Calculated properties

According to DFT (r2SCAN), Sc2Hf5Ta3C10 (space group R-3m) has a density of 11.36 g/cm³, a cohesive energy of 7.95 eV/atom and a states at Fermi level of 0.137 per eV per atom. At the DFT (r2SCAN) level, BaRuO3 (barium ruthenium trioxide) (space group P6_3/mmc) shows a density of 6.78 g/cm³, an energy above competing phases of 11 meV/atom, a cohesive energy of 5.41 eV/atom and a states at Fermi level of 0.25 per eV per atom.